- MnFe2B2 (space group P4/mbm): DFT-r2SCAN density ρ 7.00 g/cm3, decomposition energy (negative if stable) 72 meV atom⁻¹, cohesive energy of the solid 5.24 eV per atom, DOS at E_F 0.31 per eV per atom
- Ni2SiO4 olivine: DFT-r2SCAN density ρ 4.95 g/cm3, decomposition energy (negative if stable) 6 meV atom⁻¹, cohesive energy of the solid 5.58 eV per atom; vs experiment: density 4.917 g/cm³ (olivine, 298 K, X-ray diffraction)
- CuWSi2 (space group Cm): DFT-r2SCAN density ρ 9.74 g/cm3, decomposition energy (negative if stable) 31 meV atom⁻¹, cohesive energy of the solid 5.50 eV per atom, DOS at E_F 0.16 per eV per atom
- Pt5CrGe6 (space group P21/m): DFT-r2SCAN density ρ 12.45 g/cm3, decomposition energy (negative if stable) 13 meV atom⁻¹, cohesive energy of the solid 5.00 eV per atom, DOS at E_F 0.26 per eV per atom
- OsLiO4 (space group I-4m2): DFT-r2SCAN density ρ 2.89 g/cm3, decomposition energy (negative if stable) 79 meV atom⁻¹, cohesive energy of the solid 4.81 eV per atom
- InGa3O6 (space group P63/mcm): DFT-r2SCAN density ρ 6.06 g/cm3, decomposition energy (negative if stable) 216 meV atom⁻¹, cohesive energy of the solid 4.61 eV per atom
- GaZnSe2 (space group Pm): r2SCAN+rVV10 density ρ 5.13 g/cm3, decomposition energy (negative if stable) 53 meV atom⁻¹, cohesive energy of the solid 3.23 eV per atom
- Bi2TaTi (space group P21/m): r2SCAN+rVV10 density ρ 11.81 g/cm3, decomposition energy (negative if stable) 196 meV atom⁻¹, cohesive energy of the solid 4.55 eV per atom, DOS at E_F 0.48 per eV per atom
- FeWBr3Cl3 (space group Pmma): r2SCAN+U+rVV10 density ρ 4.50 g/cm3, decomposition energy (negative if stable) 74 meV atom⁻¹
- PdNb5 (space group Cmmm), NSP calculation: DFT-r2SCAN density ρ 9.03 g/cm3, cohesive energy of the solid 6.11 eV per atom, DOS at E_F 0.743 per eV per atom
- Sc3FeO6 (space group Ia-3): r2SCAN+U density ρ 4.12 g/cm3, decomposition energy (negative if stable) 27 meV atom⁻¹
- Sr3Y2Si3 (space group Pnma): DFT-r2SCAN density ρ 3.69 g/cm3, decomposition energy (negative if stable) 169 meV atom⁻¹, cohesive energy of the solid 3.91 eV per atom, DOS at E_F 0.04 per eV per atom
- Ba3ScInN4 (space group P21/m): DFT-r2SCAN density ρ 5.25 g/cm3, decomposition energy (negative if stable) 145 meV atom⁻¹, cohesive energy of the solid 4.37 eV per atom, DOS at E_F 0.26 per eV per atom
- AuAgSrGe (space group Cmcm): DFT-r2SCAN density ρ 8.28 g/cm3, decomposition energy (negative if stable) 68 meV atom⁻¹, cohesive energy of the solid 3.49 eV per atom, DOS at E_F 0.46 per eV per atom
- YGaMoO6 (space group P21/c): DFT-r2SCAN density ρ 5.57 g/cm3, decomposition energy (negative if stable) 68 meV atom⁻¹, cohesive energy of the solid 5.90 eV per atom
- PdGeSb2S6 (space group C2): r2SCAN+rVV10 density ρ 3.71 g/cm3, decomposition energy (negative if stable) 112 meV atom⁻¹, cohesive energy of the solid 3.52 eV per atom
- Bi2O3 (space group P64): DFT-r2SCAN density ρ 5.49 g/cm3, decomposition energy (negative if stable) 248 meV atom⁻¹, cohesive energy of the solid 3.65 eV per atom; vs experiment: Bi2O3 (monoclinic, P21/c): cohesive energy 3.573 eV per atom (0 K); Bi2O3 (α, P21/c): density 9.4 g/cm³ (X-ray density)
- Mg2PbO4 (space group Pnma): DFT-r2SCAN density ρ 6.39 g/cm3, decomposition energy (negative if stable) 128 meV atom⁻¹, cohesive energy of the solid 4.52 eV per atom
- Mg3Sc2N4 (space group P63/mmc): DFT-r2SCAN density ρ 3.39 g/cm3, cohesive energy of the solid 4.98 eV per atom
- NiSrN (space group Cmcm): DFT-r2SCAN density ρ 4.82 g/cm3, decomposition energy (negative if stable) 56 meV atom⁻¹, cohesive energy of the solid 4.34 eV per atom
- Zn5AgC3 (space group P3m1): DFT-r2SCAN density ρ 6.91 g/cm3, decomposition energy (negative if stable) 775 meV atom⁻¹, cohesive energy of the solid 2.92 eV per atom, DOS at E_F 0.18 per eV per atom
- YZn3GaBi4 (space group P-3): r2SCAN+rVV10 density ρ 8.54 g/cm3, decomposition energy (negative if stable) 58 meV atom⁻¹, cohesive energy of the solid 2.74 eV per atom, DOS at E_F 0.19 per eV per atom
- Nd2Ca2Sb2O (space group I4/mmm): DFT-r2SCAN density ρ 5.40 g/cm3, decomposition energy (negative if stable) 131 meV atom⁻¹, DOS at E_F 0.44 per eV per atom
- Cu3Os3Ti16Te2 (space group C2/m): HSE06+D3 density ρ 8.20 g/cm3, decomposition energy (negative if stable) 120 meV atom⁻¹
- InW2N5 (space group P3): DFT-r2SCAN density ρ 6.12 g/cm3, decomposition energy (negative if stable) 98 meV atom⁻¹, cohesive energy of the solid 5.56 eV per atom, DOS at E_F 0.15 per eV per atom
- HfGe3 (space group Cmcm): DFT-r2SCAN density ρ 9.13 g/cm3, decomposition energy (negative if stable) 108 meV atom⁻¹, cohesive energy of the solid 4.75 eV per atom, DOS at E_F 0.25 per eV per atom
- GeIrF8 (space group Pc): r2SCAN+rVV10 density ρ 5.77 g/cm3, decomposition energy (negative if stable) 3 meV atom⁻¹, cohesive energy of the solid 3.96 eV per atom
- ZnAu6Mn (space group P4/mbm): DFT-r2SCAN density ρ 16.07 g/cm3, decomposition energy (negative if stable) 11 meV atom⁻¹, cohesive energy of the solid 3.34 eV per atom, DOS at E_F 0.21 per eV per atom
- CrNa2Cl4 (space group P21/c): r2SCAN+U density ρ 2.52 g/cm3, decomposition energy (negative if stable) 4 meV atom⁻¹
- KBiTe (space group R-3m): optB86b-vdW density ρ 4.62 g/cm3, decomposition energy (negative if stable) 164 meV atom⁻¹, DOS at E_F 0.01 per eV per atom
- Rh2Mg2O5 (space group Pbam), NSP calculation: r2SCAN+U density ρ 6.19 g/cm3
- Ru2TiO6 (space group Pbcn): DFT-r2SCAN density ρ 6.15 g/cm3, decomposition energy (negative if stable) 73 meV atom⁻¹, cohesive energy of the solid 5.64 eV per atom